Simulation summary

hexagonal PtYP(11-20) [P-6m2, No. 187], 10.2 Å slab by v2-sregTM -> density of states within about 0.2 eV of the Fermi level 0.330 states/eV per atom
Sc3BC3, thin film exposing the (110) face, roughly 12 angstroms thick, using the ordered phase's crystallographic axes, outermost scandium atoms replaced by zirconium by hybrid DFT (HSE06) -> density of states within about 0.2 eV of the Fermi level 0.212 states/eV per atom